Computed values

According to optB88-vdW//rev-vdW-DF2, the reaction MoH2Cp2* → MoH2(cyclo[CCHCHCHCH])(Cp)* + H* on Si-terminated tetragonal MoSi2(112) precovered with 7.3 H per nm² (1.65 nm² cell) (remark: the same calculation in rev-vdW-DF2 missed its lab check on clean surfaces' barriers; the clean surface's value is doubtful) has a difference in gas-referenced transition-state energy between the covered and clean surfaces (covered − clean) of -0.07 eV.
According to rev-vdW-DF2, the formation of SiCl3* and H* from SiHCl3* on the Co/Si-terminated CoSi(100) slab with PF3 preadsorbed at a surface density of 4.3 nm⁻² (slab cell with a surface area of 1.17 nm²) (remark: this method missed its lab check on clean surfaces' barriers; it binds differently on the clean surface; the clean surface's value is doubtful) has a difference in gas-referenced transition-state energy between the covered and clean surfaces (covered − clean) of 0.70 eV.
At the r2SCAN+rVV10//rev-vdW-DF2 level, the reaction H2* → 2 H* on Ir(111) precovered with 2.5 (Cp) per nm² (1.61 nm² cell) (remark: the same calculation in rev-vdW-DF2 missed its lab check on clean surfaces' barriers; the saddle is mainly another motion than the bond's breaking; the clean surface's cell may differ in width; the clean surface's value is doubtful) shows a difference in gas-referenced transition-state energy between the covered and clean surfaces (covered − clean) of 0.07 eV.
At the r2SCAN+rVV10//rev-vdW-DF2 level, the reaction HI* → H* + I* on Ru(0001) precovered with 1.9 (EtCp) per nm² (slab cell with a surface area of 1.59 nm²) (remark: the same calculation in rev-vdW-DF2 missed its lab check on clean surfaces' barriers; the clean surface's value is doubtful; the clean surface's cell may differ in width) shows a difference in gas-referenced transition-state energy between the covered and clean surfaces (covered − clean) of 0.23 eV.
According to rev-vdW-DF2, the reaction AlH3(N(CH3)3)* → AlH3* + N(CH3)3* on Rh(111) precovered with 1.3 hfac per nm² (1.57 nm² cell, hfac: hexafluoroacetylacetonate) (remark: this method missed its lab check on clean surfaces' barriers; the clean surface was searched harder than the layer; only an estimate, as no saddle converged; the clean surface's value is doubtful; the clean surface's cell may differ in width) has a difference in gas-referenced transition-state energy between the covered and clean surfaces (covered − clean) of 0.60 eV.
According to rev-vdW-DF2, the reaction MoO2(acac)2* → MoO(acac)2* + O* on Mo(110) precovered with 9.1 NH per nm² (1.75 nm² cell, acac: acetylacetonate) (remark: this method missed its lab check on clean surfaces' barriers; the layer has a lower arrangement that the search missed; the barrier may be too high, as the path starts above the reactants' lowest state; the layer rearranges into a higher form than its reference, and a lower one may exist; it binds differently on the clean surface) has a difference in gas-referenced transition-state energy between the covered and clean surfaces (covered − clean) of 3.34 eV.
At the optB88-vdW//rev-vdW-DF2 level, the reaction Ru(acac)3* + H* → Ru(acac)2* + Hacac* on Al-terminated RuAl(100) precovered with 11.2 H per nm² (1.61 nm² cell, Hacac: acetylacetone (enol), acac: acetylacetonate) (remark: the same calculation in rev-vdW-DF2 missed its lab check on clean surfaces' barriers; the barrier may be far too high, as the path may not begin at the reactant's lowest pose; a lower path, on which other bonds change too, may exist; the clean surface's value is doubtful; only an estimate, as no saddle converged; the clean surface's cell may differ in width; it binds differently on the clean surface) shows a difference in gas-referenced transition-state energy between the covered and clean surfaces (covered − clean) of 0.75 eV.